First-principles data

| Crystal | Space group | Case | Theory | Remark | Ionization potential (IP) [eV] |
|---|---|---|---|---|---|
| ordered MoS$_{1.5}$Se$_{0.5}$ | Pmc2$_{1}$ | ultrathin sheet, thickness of 2 layers | r2SCAN+D3(BJ) | doubtful | 5.91 |
| Sn$_{3}$S$_{3}$Se$_{2}$Te | Cm | ultrathin sheet, thickness of 2 layers | r2SCAN+D3(BJ) | doubtful | 5.90 |
| PbBrI | Pnma | (100) surface, 8.7 Å film | r2SCAN+rVV10 | - | 6.10 |
| Bi$_{2}$FeF$_{8}$ | C2/m | (010) surface, film thickness 3.7 Å | r2SCAN | - | 4.38 |
| CoC$_{4}$N$_{2}$H$_{4}$Cl$_{2}$ | - | ultrathin sheet | r2SCAN | - | 5.33 |
| In3GaN2As2 | Cm | (010) surface, 7.7 Å film | HSE06 | - | 5.49 |
| Ga$_{5}$NP$_{3}$As | R3m | (11-20) surface, film thickness 3.8 Å | r2SCAN | - | 5.93 |
| AlCu$_{2}$BSe$_{4}$ | I-4 | (100) surface, film thickness 13.4 Å | PBEsol | - | 5.50 |